Calculated properties

SiGeN2O (P21), (100) surface, 4.8 Å film | HSE06@PBE | valence band maximum below the vacuum level: 7.82 eV
potassium iodide (KI), (001) film, thickness ≈ 10 Å | PBE+D3(BJ) | valence band maximum below the vacuum level: 5.68 eV